Q: What does DFT-r2SCAN give for SrCaZnGa (No. 38)?
A: The interband contribution to ε2 at 3 eV is 5.8 and the interband contribution to ε2 at 5 eV is 4.5.

Task: estimate the DFT-r2SCAN result for Bi2CdO2Se2 (No. 137).
Answer: VB1–VB2 splitting 0.00 eV

Q: What does DFT-r2SCAN give for BaCuO2 (No. 63)?
A: The linear pressure coefficient of Eg is -19.4 meV/GPa, the calculated volumetric deformation potential of the energy gap is 1.54 eV, the calculated direct-gap volume deformation potential aV is 1.76 eV, the logarithmic derivative of the magnetic moment with respect to volume is 0.06 and the B is 79.6 GPa.
As measured, BaCuO2 (Im-3m) has a bulk modulus of 114 GPa.

Q: What does DFT-r2SCAN give for CoRhIr2 (No. 12)?
A: The stiffness matrix element C46 is 35.9 GPa.

Task: estimate the DFT-r2SCAN result for Pr3Ni6Si2 (No. 229).
Answer: electric field gradient Vzz at Ni 1.25 ×10²¹ V/m², EFG asymmetry (Ni) 0.47, magnitude of CQ(Ni) 4.89 MHz, highest zero-field quadrupole resonance frequency of the Ni nuclei 2.53 MHz, electric field gradient Vzz at Si -1.88 ×10²¹ V/m² and EFG asymmetry (Si) 0.00

Task: estimate the DFT-HSE06 result for C8H24Cl4N2Pb (No. 36).
Answer: calculated smallest direct gap 4.05 eV, calculated energy gap including spin-orbit interaction 3.04 eV and calculated smallest same-k valence-to-conduction gap with SOC 3.05 eV

Q: What does r²SCAN+rVV10 give for HI2 (No. 12)?
A: The real part of the relative permittivity at 633 nm is 0.50 and the imaginary permittivity ε″ at 633 nm is 0.91.

Q: What does DFT-r2SCAN give for MgAu3Sn (No. 59)?
A: The electric field gradient Vzz at Mg is 0.22 ×10²¹ V/m², the EFG asymmetry (Mg) is 0.49, the magnitude of CQ(Mg) is 1.05 MHz, the highest zero-field quadrupole resonance frequency of the Mg nuclei is 0.301 MHz, the electric field gradient Vzz at Sn is -6.82 ×10²¹ V/m² and the EFG asymmetry (Sn) is 0.26.

Task: estimate the DFT-r2SCAN result for Au3Cd5 (No. 140).
Answer: Au 5d partial density of states at the Fermi level per eV per Au atom 0.024 and Cd 4d partial density of states at the Fermi level per eV per Cd atom 0.003

Task: estimate the r²SCAN+rVV10 result for Fr3P (No. 194).
Answer: Fr–P nearest-neighbor distance 3.63 Å

Q: What does r²SCAN+rVV10 give for RbYbGaTe3 (Cmcm)?
A: The Yb 5d partial density of states at the Fermi level per eV per Yb atom is 0.038, the Yb 4f partial density of states at the Fermi level per eV per Yb atom is 3.69, the Ga 4s partial density of states at the Fermi level per eV per Ga atom is 0.15, the Ga 4p partial density of states at the Fermi level per eV per Ga atom is 0.085, the Te 5s partial density of states at the Fermi level per eV per Te atom is 0.008 and the Te 5p partial density of states at the Fermi level per eV per Te atom is 0.072.

Q: What does DFT-r2SCAN give for IrPd2Sn4 (No. 166)?
A: The N(EF) is 0.33 per eV per atom.

Q: What does DFT-r2SCAN give for LaRh3SnB (Cmcm)?
A: The average net Bader charge per La atom is 1.60 e, the average net Bader charge per Rh atom is -0.67 e, the average net Bader charge per Sn atom is 0.25 e and the average net Bader charge per B atom is 0.16 e.

Task: estimate the DFT-r2SCAN result for Zr8Te2S (No. 12).
Answer: electric field gradient Vzz at Te -9.67 ×10²¹ V/m², EFG asymmetry (Te) 0.20, electric field gradient Vzz at S -1.90 ×10²¹ V/m², EFG asymmetry (S) 0.19, magnitude of CQ(S) 3.19 MHz and highest zero-field quadrupole resonance frequency of the S nuclei 1.60 MHz

Task: estimate the DFT-r2SCAN result for CaLaAu10 (No. 47).
Answer: density of states at the Fermi energy including spin-orbit interaction 0.42 per eV per atom

Q: What does r²SCAN+rVV10 give for CsYTiSe4 (No. 11)?
A: The me* along b is 1.1 m₀, the electron effective mass along a direction 10° from [100] is 3.8 m₀ and the electron effective mass along a direction 10° from the reciprocal axis c* is 12 m₀.